DFT results

With LDA, we obtain for ScSbSe2Te (P1) a calculated widest gap near the Fermi level of 0.308 eV and a calculated gap between filled and empty levels of 0.308 eV.
With PBEsol+D3(BJ), we obtain for the (010) surface of KLi2As (Pmmn) (9.9 Å film) an ionization potential of 3.1 eV.
Calculations on As substituting for S (site 1 of 3) in MgZn5S3Te3 (P3m1) (1 in every 9 substituted) with r2SCAN yield a calculated widest gap near the Fermi level of 0.753 eV and a calculated gap between filled and empty levels of 0.000 eV.
With r2SCAN+SOC, we obtain for Ir substituting for W in α-WP2 (1 in every 12 substituted) a density of states within about 0.4 eV of the Fermi level of 0.274 states/eV per atom.
Calculations on the (010) face of MgTe2 (Pnnm) (thickness t = 10.6 Å) with r2SCAN yield an electron affinity of 4.0 eV.
Calculations on Ge4Sb2Te5Se (Pm) with HISS+SOC yield a density of states within about 0.4 eV of the Fermi level of 0.197 states/eV per atom.
Calculations on Y5AuTe4 (I4/m) with r2SCAN yield an energy of formation of -1.5 eV per atom.
Calculations on F substituting for O (4-fold site) in Ti3O4 (I4/mmm) (1 in every 20 substituted) with N12 yield a density of states within about 0.4 eV of the Fermi level of 0.438 states/eV per atom.
Calculations on the (10-10) face of Pb6Se5Te (P-3m1) (thickness t = 11.3 Å) with MS0 yield an electron affinity of 4.1 eV.
With HSE06, we obtain for the (110) face of Cs2ThH2S4 (P-1) (thickness t = 13.1 Å) an electron affinity of 1.8 eV.
With r2SCAN, we obtain for a neutral Ti antisite on the Hf site (site 3 of 5) in Hf5Ti3C8 (P1) (calculated in a cell of 48 atoms) a density of states within about 0.4 eV of the Fermi level of 0.139 states/eV per atom.
Calculations on the (001) face of Zr2ZnC (Cmcm) (thickness t = 6.8 Å) with AM05 (remark: doubtful: it includes the strain energy of another functional's geometry) yield a surface energy of 1.9 J/m².